| compound | system | method | remark | result |
|---|---|---|---|---|
| incoming C atom adsorbed on Rh(111) with 4.0 I per nm² already on the surface | 1.01 nm² surface supercell | rev-vdW-DF2 | this method missed its lab check on clean surfaces | formation energy (reference species: CH4(g), H2(g)) 1.82 eV; change in adsorption energy relative to the clean surface (positive = weaker binding) 0.43 eV |
| MoO(CH3)Cl2 adsorbed on the Mo (110) facet | - | rev-vdW-DF2 | this method missed its lab check; a bond is so stretched that an adsorbate may be little more than its pieces; some starts fell apart, so it may be short-lived | formation energy referenced to solid Mo and gas-phase CH4, HCl, H2O and H2 -3.82 eV |
| CH2OH adsorbed on Si-terminated C49-TiSi2(021) (axes a < c < b) | - | optB88-vdW//rev-vdW-DF2 | the same calculation in rev-vdW-DF2 missed its lab check | E_f [CH4(g)/H2O(g)/H2(g) reference] 0.45 eV |
| one added water molecule (whole or as two hydroxyls) in amorphous Ga-Zn oxide (Ga:Zn = 1:2) | at a site beside a void where it rests at charge 0 as two hydroxyls, with O bonded to Ga at 1.90 Å, Zn at 2.02 Å, Zn at 2.43 Å, and O bonded to Zn at 1.96 Å, Zn at 1.97 Å, Fermi level at the conduction band minimum, against water vapour | HSE06 (relaxed in HSE06) | a learned potential made the glass; not checked against measurements, and a related check on crystals missed; without dispersion; one site in one model | formation energy in charge state 0 -0.53 eV |
| Ni(Me-amd) adsorbed on Ni/Si-terminated NiSi(111) | Me-amd: N,N'-dimethylacetamidinate | rev-vdW-DF2 | this method missed its lab check | E_form using solid Ni and CH4, NH3 and H2 gases as references 1.94 eV |
| Ir(CO)3 adsorbed on the Ir (111) facet | - | RPBE//rev-vdW-DF2 | the same calculation in rev-vdW-DF2 missed its lab check | E_form using solid Ir and CH4, H2O and H2 gases as references 4.57 eV |
| Ta((CH3)3CN)N adsorbed on N-terminated ε-TaN(10-11) | - | RPBE//rev-vdW-DF2 | the same calculation in rev-vdW-DF2 missed its lab check | E_form using solid Ta and CH4, NH3 and H2 gases as references 2.45 eV |
| Ta vacancy (V_Ta) in amorphous Ta40W35Si25 | averaged over sites | DFT (r2SCAN) | not checked against measurements; a learned potential made the glass; only 2 sites gave a value; sites were chosen for an easy hop of the host's atom | E_f (vs. bulk Ta) 2.87 eV |
| CH3NCH adsorbed on the Co (0001) facet | - | r²SCAN+rVV10//rev-vdW-DF2 | the same calculation in rev-vdW-DF2 missed its lab check | E_f [CH4(g)/NH3(g)/H2(g) reference] 2.16 eV |
| CH3CH2CH2CH adsorbed on the ScSi (010) face terminated by scandium and silicon (c axis shortest, b axis longest) | - | rev-vdW-DF2 | this method missed its lab check; the program warned about an electronic state | formation energy (reference species: CH4(g), H2(g)) 2.86 eV |
| N on O's site in amorphous Ga-Zn oxide (Ga:Zn = 5:1) | at an O site originally bonded to Ga at 1.82 Å, Ga at 1.84 Å, Ga at 1.95 Å, Fermi level at the conduction band minimum, against ½N2 and ½O2 | hybrid DFT (HSE06) | a learned potential made the glass; not checked against measurements, and a related check on crystals missed; a single hole may be bound too weakly; one site in one model; may include the glass's own relaxation | formation energy in charge state 0 4.57 eV |
| Ni(CH3N(CH3)CH2C(CH3)O) adsorbed on Al/Ni-terminated NiAl(110) | - | optB88-vdW//rev-vdW-DF2 | the same calculation in rev-vdW-DF2 missed its lab check | formation energy referenced to solid Ni and gas-phase CH4, H2O, NH3 and H2 4.27 eV |
| chlorine substituting for oxygen in amorphous InGaZnO4 with a low density of 5.24 g/cm³ | n-type limit (EF at the CBM), chemical potentials set by ½Cl2 and ½O2, original first shell of the O site: Ga at 1.82 Å, In at 2.15 and 2.19 Å | hybrid DFT (HSE06) | a learned potential made the glass; not checked against measurements; one site in one model | formation energy in charge state +1 1.42 eV |
| Ni(cyclo[CCHCHCHCH])(CH2CHCH2) adsorbed on Si-terminated NiSi2(111) | - | r²SCAN+rVV10//rev-vdW-DF2 | the same calculation in rev-vdW-DF2 missed its lab check | formation energy E_f with respect to solid nickel and gaseous CH4 and H2 8.49 eV |
| Cp adsorbed on Si-terminated TiSi(210) (axes b < c < a) | - | RPBE//rev-vdW-DF2 | the same calculation in rev-vdW-DF2 missed its lab check | formation energy (reference species: CH4(g), H2(g)) 6.10 eV |
| interstitial F in amorphous In-Zn oxide (In:Zn = 1:2) | at a site where it rests at charge -1 as a fluoride ion, with F bonded to In at 2.21 Å, In at 2.26 Å, Zn at 2.28 Å, Fermi level at the conduction band minimum, against ½F2 | HSE06 (relaxed in HSE06) | a learned potential made the glass; not checked against measurements; one site in one model | formation energy in charge state -1 -2.82 eV |
| substitutional fluorine impurity (F_O) in amorphous In-Ga-Zn-O of composition In:Ga:Zn = 2:3:1 | in place of an O atom that was bonded to Ga at 1.86 and 2.06 Å and In at 2.20 and 2.23 Å, Fermi level at the bottom of the conduction band, with 1/2 F2 and 1/2 O2 as references | DD-PBE0 | a learned potential made the glass; not checked against measurements; one site in one model; includes a lasting rearrangement of the glass | formation energy in charge state -1 0.46 eV |
| nitrogen incorporated in place of oxygen in an amorphous Ga-Zn-O network (Ga-to-Zn ratio of 1 to 1) | O site with d(O–Ga) = 1.91 Å and d(O–Zn) = 1.98, 2.00, 2.02 Å in the defect-free cell, εF at CBM, μ = ½E(N2) and ½E(O2) | DFT (r2SCAN) | a learned potential made the glass; not checked against measurements, and a related check on crystals missed; a single hole may be bound too weakly; one site in one model | formation energy in charge state 0 4.70 eV |
| substitutional fluorine impurity (F_O) in amorphous In-Ga-Zn-O of composition In:Ga:Zn = 1:3:6 | n-type limit (EF at the CBM), ½F2 and ½O2 reservoirs, O site with pre-defect bonds Zn–O 1.92 and 1.97 Å, Ga–O 2.03 Å, In–O 2.23 Å | DD-PBE0 | a learned potential made the glass; not checked against measurements; one site in one model; the ion has left its site, so it's more like an interstitial near a neutral vacancy | formation energy in charge state -1 -0.13 eV |
| H_i point defect near the interface of a-Al2O3 on a-In3GaZn2O8 | depth 2.3 Å in a-Al2O3 from interface 1, 1 O bonds at charge +1, 1 Ga + 1 In bonds at charge -1, Fermi level at the a-In3GaZn2O8 valence-band maximum, referenced to H2 molecules | HISS | one site in one model; not checked against measurements | defect formation energy in charge state +1 -3.46 eV |
| SiH2I adsorbed on Co/Si-terminated CoSi(100) | - | r²SCAN+rVV10//rev-vdW-DF2 | the same calculation in rev-vdW-DF2 missed its lab check; the slab's lower magnetic state isn't used | E_f [SiH4(g)/HI(g)/H2(g) reference] -3.03 eV |
| substitutional fluorine impurity (F_O) in amorphous In-Ga-Zn-O of composition In:Ga:Zn = 3:2:1 | O site with d(O–Ga) = 1.97 Å and d(O–In) = 2.12, 2.19, 2.22 Å in the defect-free cell, εF at CBM, μ = ½E(F2) and ½E(O2) | DFT (r2SCAN) | a learned potential made the glass; not checked against measurements; one site in one model | formation energy in charge state +1 -1.29 eV |
| BH2 adsorbed on Ru(0001) precovered with 2.5 acac per nm² | 1.59 nm² cell, acac: acetylacetonate | optB88-vdW//rev-vdW-DF2 | the same calculation in rev-vdW-DF2 missed its lab check on clean surfaces | formation energy (reference species: BH3(g), H2(g)) -1.85 eV |
| CHNH on the Si-terminated (110) surface of Mo5Si3 | - | r²SCAN+rVV10//rev-vdW-DF2 | the same calculation in rev-vdW-DF2 missed its lab check | E_f [CH4(g)/NH3(g)/H2(g) reference] 1.06 eV |
| an interstitial O2 molecule in amorphous In-Ga oxide (In:Ga = 1:5) | at a site beside a void where it rests at charge 0 as a triplet O2 molecule, with O bonded to no metal, and O bonded to no metal, Fermi level at the conduction band minimum, against O2 gas | HISS | a learned potential made the glass; not checked against measurements, and a related check on crystals missed; without dispersion; one site in one model | formation energy in charge state 0 0.78 eV; formation energy in charge state -1 -0.69 eV |
| SiHOH adsorbed on the W (110) facet | - | r²SCAN+rVV10//rev-vdW-DF2 | the same calculation in rev-vdW-DF2 missed its lab check | E_f [H2O(g)/SiH4(g)/H2(g) reference] -3.12 eV |
| self-trapped hole center in the peroxide configuration (q = +2) in amorphous In-Ga-Zn oxide (3:1:1 cation ratio) | on atoms within a few Å of an O site at the top of the valence band, originally bonded to Zn at 1.93 Å, In at 2.15 Å, In at 2.22 Å, In at 2.26 Å, Fermi level at the conduction band minimum, against the perfect film | DFT (r2SCAN) | a learned potential made the glass; not checked against measurements, and a related check on crystals missed; one site in one model; the holes would rather be in the valence band | formation energy in charge state +2 2.53 eV |
| CH2C adsorbed on Si-terminated tetragonal MoSi2(112) | - | r²SCAN+rVV10//rev-vdW-DF2 | the same calculation in rev-vdW-DF2 missed its lab check; the surface itself rearranges | formation energy (reference species: CH4(g), H2(g)) 2.25 eV |
| CH3N(CH2)CHCHN(CH2)CH2 adsorbed at the Ni-terminated (100) face of δ-Ni2Si, with axes b < a < c | - | RPBE//rev-vdW-DF2 | the same calculation in rev-vdW-DF2 missed its lab check | E_f [CH4(g)/NH3(g)/H2(g) reference] 9.00 eV |
| N vacancy near the SiO2/polar-GaN interfaces | 1.3 Å into the GaN from interface 1, the Ga face, (0001), of GaN against SiO2, at a site bonded to 4 Ga, Fermi level at the VBM of GaN, against N2 molecules | DFT (r2SCAN) | one site in one model; the defect moves or rebonds away from this site; not checked against measurements | defect formation energy in charge state +1 0.86 eV |
| chlorine incorporated in place of oxygen in an amorphous In-Zn-O network (In-to-Zn ratio of 5 to 1) | n-type limit (EF at the CBM), chemical potentials set by ½Cl2 and ½O2, original first shell of the O site: Zn at 1.90 Å, In at 2.09 and 2.22 Å | HISS | a learned potential made the glass; not checked against measurements; one site in one model | formation energy in charge state +1 1.10 eV |
| oxygen vacancy in amorphous mixed In–Zn oxide, metal ratio In:Zn = 1:3 | average over sites, Fermi energy at the conduction band bottom, with respect to ½O2 | DD-PBE0 | a learned potential made the glass; not checked against measurements | formation energy in charge state +2 3.47 eV |